Calculated properties

Co4GaGe3(01-12) surface in R3, terminated by Ge over CoGe and, on the other side, terminated by Ga over CoGe / DFT-r2SCAN / mean specific surface energy: 1.41 J m-2 / isotropic part of the mean tensile surface stress: 3.6 N/m
lithium calcium germanate in I-42m, La dopant on a Ca site (La_Ca), growth conditions giving the lowest defect formation energy / r2SCAN with HSE06 band edges / E_form at the VBM (q = +1): -3.38 eV / E_form at the VBM (q = -1): 7.02 eV